With HSE06, we obtain for KNaCdSnS4 (I-4) (+1.5% shear strain between [100] and [001]) a calculated energy gap of 3.1 eV.

With r2SCAN, we obtain for rhombohedral MnK2GeF6 (R-3) (+1% equibiaxial strain in (0001)) a maximum local spin moment of 4.586 μ_B, an E(ε) − E(0) of 0.727 meV per atom and an average in-plane stress (tensile positive) of 0.974 GPa.

With r2SCAN+D3(BJ), we obtain for monoclinic HfTa2Pt2S10 (hafnium tantalum platinum sulfide) (C2/m) (+1.5% equibiaxial strain in (001)) a near-Fermi-level density of states (DOS, window half-width ≈ 0.4 eV) of 0.303 states/eV per atom, an E(ε) − E(0) of 2.450 meV per atom and an average in-plane stress (tensile positive) of 1.329 GPa.

Calculations on Zr5Al2C3 (R-3m) with MACE-MPA-0 (machine-learned potential) yield an incompressibility of 155 GPa.

With BLYP, we obtain for CrRu3 (Pm-3m) a near-Fermi-level density of states (DOS, window half-width ≈ 0.2 eV) of 1.117 states/eV per atom and a mean Fermi speed of 4.333 10⁵ m/s.

With PBE0, we obtain for cubic K2SnCl6 (Fm-3m) a calculated energy gap of 4.5 eV.

With PBEsol, we obtain for orthorhombic Ir3Fe3Pd intermetallic (Cmcm) (pressure: 3 GPa) a cell volume per atom of 13 A^3/atom.

Calculations on CaTiPb2O6 (F-43m) with r2SCAN yield a calculated energy gap of 2.4 eV.

Calculations on tetragonal TaPt6Sn intermetallic (P4/mmm) (with the lattice vectors of TaPt6Ga) with LAK yield a calculated energy gap of 0.0 eV.

Calculations on C5FeO5 (C2/c) (at 3 GPa) with LDA+U (remark: doubtful) yield a harmonic average of the effective mass of holes over crystal directions of 4.614 m0.

Calculations on rocksalt InN (-0.8% equibiaxial strain in (001)) with GFN1-xTB (tight binding) yield a lowest optical phonon frequency at Γ (imaginary shown as negative) of 244.5 cm^-1.

With Hartree-Fock, we obtain for orthorhombic Pd2Cs4Te3Se (Cmc21) (Cm atomic arrangement with 50% mixed pairs) (remark: doubtful: it includes the strain energy of another functional's geometry) an E − E(Pm ordering) of 3.663 meV per atom.

With r2SCAN, we obtain for orthorhombic Al3Ga4N3As4 (Imm2) (+3% (010) biaxial strain, out-of-plane dimension fixed) an E(ε) − E(0) of 22.64 meV per atom and an average in-plane stress (tensile positive) of 6.686 GPa.

Calculations on KO (Cmce) (+0.75% uniaxial strain along [100]) with LDA yield a harmonic average of the effective mass of holes over crystal directions of 3.443 m0, an E(ε) − E(0) of 0.186 meV per atom and a tension-positive uniaxial stress of 0.469 GPa.

Calculations on orthorhombic Ba3CdO4 (barium cadmium oxide) (Amm2) with SevenNet-0 (machine-learned potential) (remark: without LO-TO splitting) yield a top zone-centre optical mode of 366 cm^-1.

Calculations on rhombohedral Ta2Mn3Co intermetallic (R-3m) with SevenNet-0 (machine-learned potential) yield a formation energy per atom of -0.2 eV atom⁻¹.